Simulation summary

* triclinic GaAlAg2Cl2Br6 (#1): PBEsol+D3(BJ) (remark: doubtful: it includes the strain energy of another functional's geometry) excess enthalpy over a mechanical mixture of P1 AgGaClBr3 and P1 AgAlClBr3 -0.295 meV atom⁻¹